Computed values

PtPdSe₄ (space group P2₁/c, no. 14) by PBE (remark: doubtful: it includes the strain energy of another functional's geometry) → mixing enthalpy with respect to Pa3̄ PdSe₂ and Pa3̄ PtSe₂ 3.712 meV/atom